Calculated properties

r2SCAN predicts that CuSrSF (P4/nmm) has a magnetic moment of 0.00 μB per atom.
r2SCAN gives WOs4 (Cmcm) a density of 21.81 g/cm³, a cohesive energy of 8.09 eV/atom and a states at Fermi level of 0.64 per eV per atom.
HSE06 gives BaCu2O2 (I41/amd) a magnetic moment of 0.00 μB per atom.
PBE predicts that sulvanite-type NbCu3Te4 has a volume of 27.1 Å³ per atom.
r2SCAN+rVV10 predicts that CsCuCl3 (I4/mmm) has a density of 4.00 g/cm³ and a cohesive energy of 3.24 eV/atom.
r2SCAN predicts that V2KF6 (Fm-3m) has a largest atomic moment of 1.91 μB, a magnetisation of 0.46 T, a size of the spin polarisation at Fermi level of 100 % and a lead of parallel spins over the best other order of 4 meV per magnetic atom.
r2SCAN gives Ti2NiAl7 (I4/mmm) a magnetic moment of 0.00 μB per atom.
r2SCAN gives Pd2VGa (I4/mmm) a density of 9.53 g/cm³, an energy above competing phases of 21 meV/atom, a cohesive energy of 4.40 eV/atom and a states at Fermi level of 0.23 per eV per atom.